Computed values

According to r2SCAN+rVV10, the reaction Ru(cymene)(chd) → Ru(cymene)* + chd* (Ru(cymene)(chd) = (1,3-cyclohexadiene)(p-cymene)ruthenium) at a full inhibitor layer of bis(dimethylamino)dimethylsilane (bound by SiMe2(NMe2)2 → SiC4H12N* + C2H6N*; 1.1 per nm²), less one molecule per cell, on bare TiN(100) (1.78 nm² cell) has a q_Bader of the reacting Ti atom at the transition state of 1.82 e, a q_Bader of the reacting N atom at the transition state of -1.66 e and a q_Bader of the reacting Ru atom at the transition state of -0.07 e.